| Crystal | System | Functional | Remark | Vertical level above valence band of In0.5Ga0.5As (charge -1 to 0) [eV] | Relaxation energy after the vertical transition (charge -1 to 0) [eV] | Mass-weighted displacement ΔQ between the charge states (0/-1) [amu^½ Å] |
|---|---|---|---|---|---|---|
| indium vacancy (V_In) close to the interface of arsenic-terminated In0.5Ga0.5As(001) with Al2O3 | interface 2 (lower, As-terminated In0.5Ga0.5As (001) vs Al2O3), 2.3 Å into In0.5Ga0.5As, site with 4 As bonds | HSE06 hybrid DFT | one site in one model; one charge is only metastable; the defect moves or rebonds away from this site; this method missed its lab check; includes rebonding | 0.38 | 0.48 | 7.2 |